Calculated properties

PbAg4Na2Br4Cl4 (space group I4/mmm, No. 139)
functional: hybrid DFT (HSE06)
calculated band gap: 2.50 eV

stishovite (SiO2) (space group P42/mnm)
functional: a fit to the RPA's screening (on r²SCAN's bands)
inverse range of the screening: 1.60 Å⁻¹